Computed values

We ran r2SCAN meta-GGA on a sheet of P2 Pd3 S8 [P-3m1] (3 layers) and found that its conduction-band effective mass is 1.91 m₀.
When Na3 O9 Sb1 Ta2 [P-3m1] is calculated with DFT (PBE), the conduction-band effective mass is 0.82 m₀.